DFT results

| formula | space group | method | result |
|---|---|---|---|
| monoclinic C₁₀H₆N₂O₄S₂ | No. 14 | r²SCAN+rVV10 | electron effective mass mn* (density of states) 11 m0; conduction band effective density of states Nc at 300 K 8.6e+20 cm⁻³; gap to the next-higher conduction band 0.00 eV; hole mass 11 m0; density of states effective mass of holes 17 m0; VB effective density of states at 300 K 1.7e+21 cm⁻³ |
| NaBa3FeO6 | R-3c | r²SCAN+U | electron effective mass mn* (density of states) 21 m0; conduction band effective density of states Nc at 300 K 2.3e+21 cm⁻³; spacing of the two lowest conduction bands in the spin channel of the CBM 0.00 eV; hole mass 5.0 m0; density of states effective mass of holes 12 m0; VB effective density of states at 300 K 1e+21 cm⁻³ |
| monoclinic RbLiV₂O₆ | No. 15 | r2SCAN meta-GGA | electron effective mass mn* (density of states) 5.5 m0; conduction band effective density of states Nc at 300 K 3.2e+20 cm⁻³; gap to the next-higher conduction band 0.01 eV; hole mass 9.4 m0; density of states effective mass of holes 11 m0; VB effective density of states at 300 K 9e+20 cm⁻³ |
| monoclinic C₇H₃KN₂O₆ | No. 15 | r²SCAN+rVV10 | electron effective mass mn* (density of states) 6.0 m0; conduction band effective density of states Nc at 300 K 3.7e+20 cm⁻³; gap to the next-higher conduction band 0.12 eV; hole mass 44 m0; density of states effective mass of holes 21 m0; VB effective density of states at 300 K 2.3e+21 cm⁻³ |
| SiO2 | I-4 | r2SCAN meta-GGA | electron effective mass mn* (density of states) 0.58 m0; conduction band effective density of states Nc at 300 K 1.1e+19 cm⁻³; gap to the next-higher conduction band 2.88 eV; hole mass 9.5 m0; density of states effective mass of holes 13 m0; VB effective density of states at 300 K 1.1e+21 cm⁻³ |
| C16H20CoO10 | P-1 | r²SCAN+rVV10 | electron effective mass mn* (density of states) 15 m0; conduction band effective density of states Nc at 300 K 1.4e+21 cm⁻³; spacing of the two lowest conduction bands in the spin channel of the CBM 0.64 eV; separation between Ec↑ and Ec↓ 0.68 eV; hole mass 35 m0; density of states effective mass of holes 8.6 m0 |
| LiCrP2O7 | P21 | r²SCAN+U | electron effective mass mn* (density of states) 2.2 m0; conduction band effective density of states Nc at 300 K 8e+19 cm⁻³; spacing of the two lowest conduction bands in the spin channel of the CBM 0.16 eV; separation between Ec↑ and Ec↓ 1.13 eV; hole mass 6.0 m0; density of states effective mass of holes 4.1 m0 |
| perovskite NdRhO₃ | - | r2SCAN meta-GGA | electron effective mass mn* (density of states) 5.9 m0; conduction band effective density of states Nc at 300 K 3.6e+20 cm⁻³; gap to the next-higher conduction band 0.00 eV; hole mass 2.1 m0; density of states effective mass of holes 2.0 m0; VB effective density of states at 300 K 7.2e+19 cm⁻³ |
| rhombohedral Na₄Sc₃CrO₈ | No. 166 | r²SCAN+U | electron effective mass mn* (density of states) 2.1 m0; conduction band effective density of states Nc at 300 K 7.7e+19 cm⁻³; spacing of the two lowest conduction bands in the spin channel of the CBM 0.21 eV; hole mass 4.3 m0; density of states effective mass of holes 4.7 m0; VB effective density of states at 300 K 2.6e+20 cm⁻³ |
| orthorhombic AgHgPO₄ | No. 43 | r2SCAN meta-GGA | electron effective mass mn* (density of states) 0.52 m0; conduction band effective density of states Nc at 300 K 9.5e+18 cm⁻³; gap to the next-higher conduction band 2.18 eV; hole mass 3.1 m0; density of states effective mass of holes 5.7 m0; VB effective density of states at 300 K 3.4e+20 cm⁻³ |
| LiLa(CN2)2 | P21/m | r2SCAN meta-GGA | electron effective mass mn* (density of states) 4.2 m0; conduction band effective density of states Nc at 300 K 2.2e+20 cm⁻³; gap to the next-higher conduction band 0.06 eV; hole mass 1.3 m0; density of states effective mass of holes 1.3 m0; VB effective density of states at 300 K 3.8e+19 cm⁻³ |
| cubic Y₃Sb₅O₁₂ | No. 217 | r2SCAN meta-GGA | electron effective mass mn* (density of states) 10 m0; conduction band effective density of states Nc at 300 K 8.2e+20 cm⁻³; gap to the next-higher conduction band 0.00 eV; hole mass 6.8 m0; density of states effective mass of holes 9.9 m0; VB effective density of states at 300 K 7.8e+20 cm⁻³ |
| tetragonal K₇O₂IBr₂ | No. 139 | r²SCAN+rVV10 | electron effective mass mn* (density of states) 0.44 m0; conduction band effective density of states Nc at 300 K 7.3e+18 cm⁻³; gap to the next-higher conduction band 0.94 eV; hole mass 2.0 m0; density of states effective mass of holes 5.3 m0; VB effective density of states at 300 K 3e+20 cm⁻³ |
| rhombohedral GaTiV₂O₆ | No. 146 | r²SCAN+U | electron effective mass mn* (density of states) 5.8 m0; conduction band effective density of states Nc at 300 K 3.5e+20 cm⁻³; spacing of the two lowest conduction bands in the spin channel of the CBM 0.50 eV; hole mass 11 m0; density of states effective mass of holes 11 m0; VB effective density of states at 300 K 8.7e+20 cm⁻³ |
| monoclinic C₁₃H₁₄ClN₃O₂ | No. 4 | r²SCAN+rVV10 | electron effective mass mn* (density of states) 8.0 m0; conduction band effective density of states Nc at 300 K 5.6e+20 cm⁻³; gap to the next-higher conduction band 0.00 eV; hole mass 10 m0; density of states effective mass of holes 7.6 m0; VB effective density of states at 300 K 5.3e+20 cm⁻³ |
| rhombohedral Tl₃ZrF₇ | No. 160 | r2SCAN meta-GGA | electron effective mass mn* (density of states) 0.80 m0; conduction band effective density of states Nc at 300 K 1.8e+19 cm⁻³; gap to the next-higher conduction band 1.80 eV; hole mass 3.3 m0; density of states effective mass of holes 6.6 m0; VB effective density of states at 300 K 4.3e+20 cm⁻³ |
| trigonal SrFeRuO₆ | No. 149 | r²SCAN+U | electron effective mass mn* (density of states) 10 m0; conduction band effective density of states Nc at 300 K 8.1e+20 cm⁻³; spacing of the two lowest conduction bands in the spin channel of the CBM 0.22 eV; hole mass 1.9 m0; density of states effective mass of holes 3.7 m0; VB effective density of states at 300 K 1.8e+20 cm⁻³ |
| orthorhombic La₂CrSbO₇ | No. 74 | r²SCAN+U | electron effective mass mn* (density of states) 0.53 m0; conduction band effective density of states Nc at 300 K 9.7e+18 cm⁻³; spacing of the two lowest conduction bands in the spin channel of the CBM 0.41 eV; separation between Ec↑ and Ec↓ 0.10 eV; hole mass 2.0 m0; density of states effective mass of holes 1.3 m0 |
| NaCa2BiCl8 | P2/m | r²SCAN+rVV10 | electron effective mass mn* (density of states) 5.0 m0; conduction band effective density of states Nc at 300 K 2.8e+20 cm⁻³; gap to the next-higher conduction band 0.23 eV; hole mass 2.1 m0; density of states effective mass of holes 3.5 m0; VB effective density of states at 300 K 1.6e+20 cm⁻³ |
| triclinic La₅FeRe₃O₁₆ | No. 2 | r²SCAN+U | electron effective mass mn* (density of states) 6.2 m0; conduction band effective density of states Nc at 300 K 3.9e+20 cm⁻³; spacing of the two lowest conduction bands in the spin channel of the CBM 0.01 eV; separation between Ec↑ and Ec↓ 0.05 eV; hole mass 5.8 m0; density of states effective mass of holes 2.8 m0 |
| monoclinic CaSb₂S₄ | No. 5 | r²SCAN+rVV10 | electron effective mass mn* (density of states) 2.5 m0; conduction band effective density of states Nc at 300 K 9.8e+19 cm⁻³; gap to the next-higher conduction band 0.35 eV; hole mass 1.1 m0; density of states effective mass of holes 2.0 m0; VB effective density of states at 300 K 7.1e+19 cm⁻³ |
| rhombohedral Ac₂GeI₂ | No. 166 | r²SCAN+rVV10 | electron effective mass mn* (density of states) 2.5 m0; conduction band effective density of states Nc at 300 K 9.7e+19 cm⁻³; gap to the next-higher conduction band 1.89 eV; hole mass 0.93 m0; density of states effective mass of holes 4.6 m0; VB effective density of states at 300 K 2.4e+20 cm⁻³ |
| monoclinic CsCaPSe₄ | No. 11 | r²SCAN+rVV10 | electron effective mass mn* (density of states) 0.69 m0; conduction band effective density of states Nc at 300 K 1.4e+19 cm⁻³; gap to the next-higher conduction band 0.26 eV; hole mass 1.5 m0; density of states effective mass of holes 3.9 m0; VB effective density of states at 300 K 1.9e+20 cm⁻³ |
| monoclinic C₉H₁₅NO | No. 4 | r²SCAN+rVV10 | electron effective mass mn* (density of states) 3.3 m0; conduction band effective density of states Nc at 300 K 1.5e+20 cm⁻³; gap to the next-higher conduction band 0.41 eV; hole mass 10 m0; density of states effective mass of holes 11 m0; VB effective density of states at 300 K 9.2e+20 cm⁻³ |